Calculated properties

Calculations on a (010) slab of NbW₂ [Fmmm, #69] (film thickness 6.8 Å) with GGA-PBE yield a work function Φ of 4.8 eV.
With r²SCAN, we obtain for a (11-20) slab of alpha-NiS (film thickness 6.8 Å) a work function Φ of 5.1 eV.
With LDA, we obtain for a (11-20) slab of NaTiAsCl [R3m, #160] (film thickness 3.5 Å) a work function Φ of 3.7 eV.
Calculations on a (001) slab of Ni₂Cu₃ [C2/m, #12] (film thickness 15.9 Å) with GGA-PBEsol yield a work function Φ of 4.8 eV.
With GGA-PBE, we obtain for a (11-20) slab of Zr₄AlPb [P-6m2, #187] (film thickness 10.0 Å) a work function Φ of 3.7 eV.
Calculations on the (010) surface of PtNiGe2 [P21/m] (7.2 Å film) with GGA-PBEsol yield a work function Φ of 4.7 eV.
Experiment gives Tb (P63/mmc) a work function of 3 eV (photoemission). Calculations on a (0001) slab of hcp Tb (film thickness 5.8 Å) with GGA-PBE (remark: not the ground state) yield a work function Φ of 3.3 eV.
Calculations on a (0001) slab of Fe₃Co₂ [R-3m, #166] (film thickness 4.1 Å) with r²SCAN yield a work function Φ of 4.4 eV.
Calculations on a (110) slab of B2 PdAl [Pm-3m, #221] (film thickness 4.4 Å) with GGA-PBEsol yield a work function Φ of 4.9 eV.
Calculations on a two-dimensional crystal of GeGa₂Te₄ [R3m, #160] (N = 2 layers) with rVV10 (remark: doubtful) yield a work function Φ of 4.9 eV.
With rev-vdW-DF2, we obtain for the (010) surface of RuCuBC [Amm2] (3.5 Å film) a work function Φ of 5.0 eV.
Experimentally, Sb2Te3 (R-3m) has a work function of 4.45 eV. Calculations on a (010) slab of Sb₂Te₃ [Immm, #71] (film thickness 6.3 Å) with PBE+D3(BJ) yield a work function Φ of 3.8 eV.
With GGA-PBE, we obtain for a (11-20) slab of Sr₂N [R-3m, #166] (film thickness 5.7 Å) a work function Φ of 2.0 eV.
With GGA-PBE, we obtain for a (110) slab of BeCo [Pm-3m, #221] (film thickness 11.0 Å) a work function Φ of 4.9 eV.
With r²SCAN, we obtain for a (001) slab of Mo (thickness ≈ 8 Å, Au substituted for the outermost Mo) a work function Φ of 5.0 eV.
With r²SCAN, we obtain for a (0001) slab of Cr₂CN [P-3m1, #164] (film thickness 8.1 Å) (remark: doubtful) a work function Φ of 4.2 eV.
With r²SCAN+SOC, we obtain for a (100) slab of Na₃Sn [I4/mmm, #139] (film thickness 7.2 Å) a work function Φ of 2.5 eV.
Calculations on a (010) slab of ZrNi (roughly 15 angstroms thick) with GGA-PBEsol yield a work function Φ of 3.6 eV.
Calculations on a (010) slab of IrNiSi₂ [Pmc2₁, #26] (film thickness 12.0 Å) with GGA-PBE yield a work function Φ of 4.6 eV.
Calculations on a sheet of SbNbSe4 [P2/m] (2 layers) with LDA yield a work function Φ of 5.6 eV.
As measured, PtSi (Pnma) has a work function of 4.97 eV. With revPBE, we obtain for a (100) slab of orthorhombic PtSi [Pnma, #62] (film thickness 8.4 Å) a work function Φ of 4.9 eV.
Calculations on a (001) slab of Nb₃CN₂ [Immm, #71] (film thickness 9.4 Å) with GGA-PBEsol yield a work function Φ of 3.5 eV.
With GGA-PBEsol, we obtain for a (101) slab of Zr₂Si [I4/mcm, #140] (film thickness 8.2 Å) a work function Φ of 3.4 eV.
Calculations on a (100) slab of Li₂Sn₅ [P4/mbm, #127] (film thickness 10.2 Å) with r²SCAN yield a work function Φ of 3.9 eV.